Simulation summary

Q: What does rev-vdW-DF2 give for N in place of one Mo atom 2.4 Å below the Si-terminated hexagonal MoSi2(10-11) surface (N relaxes off the site) (remark: this method missed its lab check on pure metals; metastable, as the impurity lies lower away from the site)?
A: The ΔE_sub (N from NH3(g) − 3/2 H2(g), Mo to Mo(s)) is 3.10 eV and the segregation energy E_seg with respect to the same type of site at a depth of 4.6 Å (negative if this site is favoured) is -1.15 eV.

Q: What does RPBE on rescaled rev-vdW-DF2 geometries give for one Zn atom filling a single Si vacancy 4.9 Å beneath the Ni/Si-terminated (111) facet of NiSi (axes chosen so that b < a < c) (remark: the same calculation in rev-vdW-DF2 missed its lab check on pure metals)?
A: The reaction energy ΔE for host + Zn(s) → Zn-substituted host + Si(s) is 0.63 eV.

Q: What does RPBE on rescaled rev-vdW-DF2 geometries give for Si-terminated C54-TiSi2(111) with one Ti atom 1.8 Å below the surface replaced by Zn (Zn relaxes to an off-site position, axes chosen so that a < b < c) (remark: the same calculation in rev-vdW-DF2 missed its lab check on pure metals; the clean surface is partly reconstructed)?
A: The reaction energy ΔE for host + Zn(s) → Zn-substituted host + Ti(s) is 2.38 eV and the segregation energy E_seg with respect to the same type of site at a depth of 4.7 Å (negative if this site is favoured) is -0.92 eV.

Q: What does r2SCAN+rVV10 on rescaled rev-vdW-DF2 geometries give for a single molybdenum solute atom on a substitutional site 3.7 Å below the (100) surface of rhodium (remark: the same calculation in rev-vdW-DF2 missed its lab check on pure metals)?
A: The reaction energy ΔE for host + Mo(s) → Mo-substituted host + Rh(s) is -0.80 eV.

Q: What does rev-vdW-DF2 give for Ru in place of one Mo atom in the top plane of the Mo(111) surface (remark: this method missed its lab check on pure metals)?
A: The reaction energy ΔE for host + Ru(s) → Ru-substituted host + Mo(s) is -0.18 eV and the segregation energy E_seg with respect to the same type of site at a depth of 5.2 Å (negative if this site is favoured) is -0.73 eV.